Calculated properties

Crystal; Symmetry; System; Functional; Remark; Result
Li₂CdSiO₄(010) surface; Pmn2₁; terminated by Li₂O₂ over O, from the bulk band edges; HSE06; -; electron affinity χ 2.53 eV
magnesium monosulfide (MgS); F-43m; Pr_{Mg} center, under the most favorable growth conditions for the defect; r2SCAN with HSE06 band edges; further charges may be stable; "formation energy at the VBM for charge state +1 -1.64 eV; formation energy at the VBM for charge state 0 1.94 eV; formation energy at the VBM for charge state -1 7.16 eV"